Simulation summary

short-circuited Mo(110)/Hf0.5Zr0.5O2(001)/Mo(110) capacitor with a polar Pca2_1 film, 8 cation planes thick, ordered alloy, bcc Mo strained to fit the film, abrupt single-domain model, polarization counted from cubic fluorite, with 1/2 O removed and 1/2 F added for each outermost cation at its top interface, polarized away from the top interface, at the interface that the polarization points toward; r²SCAN+rVV10 (remark: not checked against measurements; the film reconstructed here); film–electrode spacing, measured from the outermost cations to the first electrode plane 2.57 Å; interface-plane rumpling on the electrode side 0.32 Å; total Bader charge in the interface-side half of the electrode slab 0.38 e/nm²; average net Bader charge of the outermost O in the film -1.26 e; maximum vertical offset Δz of the film's O from its outermost cations (positive toward the electrode) 1.09 Å